DFT results

We ran DD-PBE0 on HSE06 geometries on Ta on Hf's site next to Zr on Hf's site in monoclinic HfO2 (space group P21/c) (charge 0, spin 1/2, about C1 symmetry, nucleus: Hf with 7 O at 2.05 to 2.25 Å, 4.04 Å from the atom with the most spin) and found that its net spin on the atom (in its Voronoi cell) is 0.006 electrons.